Task: estimate the DFT (PBE) result for Zr_{Sc} in ScTaO4 (C2/c, No. 15) (substitution level 1/4).
Answer: ΔE_sub 1.42 eV